Calculated properties

At the BEEF-vdW level, Re2Sn3Te10 (P-3m1) shows a volume of 31 Å³ per atom.
At the PET-OMAD-S (machine-learned potential) level, monoclinic AlHgInS2Te2 (#5) shows a volume of 29 Å³ per atom.